{"formula": "Pt₂RbS₃", "sg": "#166", "xc": "r2SCAN+rVV10", "energy of formation [eV/atom]": -0.79}
{"formula": "AlNa₃F₆", "sg": "#146", "xc": "GGA-PBEsol", "net moment [μB/atom]": 0.00}